Calculated properties

compound  symmetry  system  theory  remark  ω_max(Γ) [cm-1]
AuMgBi  F-43m, #216  at 3 GPa  r2SCAN  without LO-TO splitting  186